First-principles data

1. scheelite-type LuVO4 in I41/a, +3% uniaxial strain along [110]: r2SCAN photon energy at which the absorption coefficient reaches 10 μm⁻¹ 3.362 eV, reflectance at 589 nm 18.53 %, real refractive index (589 nm) 2.512, optical constant k at λ = 589 nm 0.000, real refractive index (193 nm) 2.135